Computed values

compound	symmetry	system	functional	remark	result
ThAu	Cmcm, No. 63	biaxial ε∥ = +0.5%, (001) plane	MACE-MPA-0 (machine-learned potential)	-	energy relative to the unstrained structure 0.313 meV/atom; average in-plane normal stress (+ tensile, − compressive) 0.386 GPa
MgLa2ZrO6	P21/c	+1.5% uniaxial strain along [100], other dimensions held	MACE-MPA-0 (machine-learned potential)	-	energy relative to the unstrained structure 2.349 meV/atom; applied uniaxial stress (σ > 0 for tension) 3.655 GPa
PbSn₄S₅	I4/mmm, No. 139	-1% strain applied along the [110] axis	DFT-LDA	-	energy relative to the unstrained structure 1.249 meV/atom; applied uniaxial stress (σ > 0 for tension) -1.740 GPa
copper(II) sulphide (CuS)	P4₂/mmc, No. 131	-1% strain applied along the [110] axis	MACE-MPA-0 (machine-learned potential)	-	energy relative to the unstrained structure 0.116 meV/atom; applied uniaxial stress (σ > 0 for tension) -0.202 GPa
MgYAuPb	F4̄3m, No. 216	biaxial ε∥ = +2%, (001) plane	GGA-PBE	doubtful	energy relative to the unstrained structure 2.549 meV/atom
SnWO₅	Pm, No. 6	biaxial ε∥ = +0.75%, (001) plane	SevenNet-0 (machine-learned potential)	-	energy relative to the unstrained structure 1.021 meV/atom; average in-plane normal stress (+ tensile, − compressive) 1.597 GPa
Y166 (YMn₆Sn₆)	P6/mmm, No. 191	ε = +2.4% along [0001], all other strain components zero	SevenNet-l3i5 (machine-learned potential)	-	energy relative to the unstrained structure 6.099 meV/atom; applied uniaxial stress (σ > 0 for tension) 4.307 GPa
Sb2Se2Te	-	sheet, +3% biaxial strain in its plane	LAK	-	energy relative to the unstrained structure 14.04 meV/atom; mean in-plane stress (σxx + σyy)/2 (negative in compression) 2.319 N/m
anatase TiO2	I41/amd	+0.75% biaxial strain in the (001) plane	GGA-PBEsol	-	energy relative to the unstrained structure 1.080 meV/atom; average in-plane normal stress (+ tensile, − compressive) 2.170 GPa
SiGe	P3m1	+0.75% biaxial strain in the (0001) plane	Tersoff (force field)	-	energy relative to the unstrained structure 1.483 meV/atom; average in-plane normal stress (+ tensile, − compressive) 1.472 GPa
Fe₃Co	Cmmm, No. 65	ε = +3% along [010], all other strain components zero	SevenNet-l3i5 (machine-learned potential)	-	energy relative to the unstrained structure 6.224 meV/atom; applied uniaxial stress (σ > 0 for tension) 6.095 GPa
MoSSe	Cm, No. 8	biaxial ε∥ = -3.6%, (100) plane	PBE+D3(BJ)	-	energy relative to the unstrained structure 40.96 meV/atom; average in-plane normal stress (+ tensile, − compressive) -10.26 GPa
Cs₂LuAgI₆	Fm3̄m, No. 225	+2.25% shear deformation between [110] and [001]	GGA-PBEsol	-	energy relative to the unstrained structure 0.513 meV/atom; shear stress 0.177 GPa
In₄GaSb₅	Imm2, No. 44	+1.2% strain applied along the [001] axis	GGA-PBE	-	energy relative to the unstrained structure 0.601 meV/atom; applied uniaxial stress (σ > 0 for tension) 0.471 GPa
YBaCuRuO₅	P4mm, No. 99	biaxial ε∥ = +1.6%, (001) plane	PET-OMat-S (machine-learned potential)	-	energy relative to the unstrained structure 7.596 meV/atom; average in-plane normal stress (+ tensile, − compressive) 5.579 GPa
KLaTi₂O₆	P4/mmm, No. 123	-1.5% strain applied along the [100] axis	DFT-LDA	-	energy relative to the unstrained structure 2.748 meV/atom; applied uniaxial stress (σ > 0 for tension) -4.914 GPa